With r2SCAN, we obtain for Ca$_2$Al$_2$Sn$_2$O$_9$ [Pbcn, No. 60] a nearest neighbours (Al–O) of 1.74 Å, a nearest neighbours (Sn–O) of 2.02 Å and a nearest neighbours (Ca–O) of 2.30 Å.
Calculations on WSb3(PO4)6 [R3] with r2SCAN+U yield a nearest neighbours (P–O) of 1.50 Å, a nearest neighbours (W–O) of 1.89 Å and a nearest neighbours (Sb–O) of 1.95 Å.
With r2SCAN+rVV10, we obtain for K3Ba2PaS6 [C2/m] a nearest neighbours (Pa–S) of 2.67 Å, a nearest neighbours (Ba–S) of 3.12 Å and a nearest neighbours (K–S) of 3.14 Å.
With r2SCAN+U, we obtain for AgCuFeO$_4$ [C2/m, No. 12] a nearest neighbours (Cu–O) of 1.86 Å, a nearest neighbours (Fe–O) of 1.87 Å and a nearest neighbours (Ag–O) of 2.17 Å.
Calculations on Y$_4$Zn$_3$Al [Pmmm, No. 47] with r2SCAN yield a nearest neighbours (Y–Zn) of 3.07 Å and a nearest neighbours (Y–Al) of 3.10 Å.
Calculations on CoNiGe [P6$_3$/mmc, No. 194] with r2SCAN yield a nearest neighbours (Ni–Ge) of 2.32 Å and a nearest neighbours (Co–Co) of 2.49 Å.
Calculations on MnIn2F8 [C2/m] with r2SCAN+U yield a nearest neighbours (Mn–F) of 2.01 Å and a nearest neighbours (In–F) of 2.03 Å.
Calculations on C8H10Br2 [C2/c] with r2SCAN+rVV10 yield a nearest neighbours (C–H) of 1.08 Å, a nearest neighbours (C–C) of 1.33 Å and a nearest neighbours (C–Br) of 1.94 Å.
With r2SCAN, we obtain for CsPu$_2$F$_7$ [Cmmm, No. 65] a nearest neighbours (Pu–F) of 2.29 Å and a nearest neighbours (Cs–F) of 3.22 Å.
Calculations on Mg$_4$Pd$_3$Pt [R$\bar{3}$m, No. 166] with r2SCAN yield a nearest neighbours (Mg–Pd) of 2.72 Å and a nearest neighbours (Mg–Pt) of 2.72 Å.
Calculations on Ba2ThTcO6 [Fm-3m] with r2SCAN yield a nearest neighbours (Tc–O) of 2.02 Å, a nearest neighbours (Th–O) of 2.28 Å and a nearest neighbours (Ba–O) of 3.04 Å.
Calculations on LiMgPd4Sn2 [R-3m] with r2SCAN yield a nearest neighbours (Pd–Sn) of 2.73 Å, a nearest neighbours (Mg–Pd) of 2.74 Å and a nearest neighbours (Li–Pd) of 2.77 Å.